Simulation summary

Task: estimate the PBEsol result for HfTiF6 (Fm-3m).
Answer: lattice parameter a 8.134 Å

Task: estimate the PBEsol result for the (001) surface of IrCo (Pnma) (10.3 Å film).
Answer: net spin moment 0.8 μB per atom

Q: What does WC give for the (11-20) facet of RuCoNi2 (P-6m2) (slab thickness = 3.8 Å)?
A: The WF is 4.2 eV.

Task: estimate the HSE06 result for a (110) film of Rb2TeO2F4 (film thickness ca. 10 Å, Miller–Bravais indices {10-10} in the hexagonal parent, Cs substitution at the outermost Rb positions).
Answer: ionization energy 6.7 eV

Q: What does revTPSS give for MgCdSn8Te10 (P4/m)?
A: The theoretical bandgap is 0.0 eV.

Task: estimate the HSE06 result for the (11-20) facet of Sn2Ge3C (P3m1) (slab thickness = 3.9 Å) (remark: doubtful: this k-mesh is coarse for a metal).
Answer: ionization energy 4.9 eV

Q: What does r2SCAN+D3(BJ) give for the (100) facet of ordered Mg0.25Cd0.25Zn0.5O (I-4m2) (slab thickness = 8.8 Å)?
A: The ionization energy is 4.7 eV.

Task: estimate the r2SCAN result for the (100) facet of MgLaGa2Al (I-4m2) (slab thickness = 8.6 Å).
Answer: WF 3.9 eV